According to BLYP, Au2NiIn (I-4m2) (remark: doubtful: it includes the strain energy of another functional's geometry) has a formation energy of 0.1 eV per atom.
At the HSE06 level, Ti₂N₂O (No. 139) shows a theoretical band gap of 1.7 eV.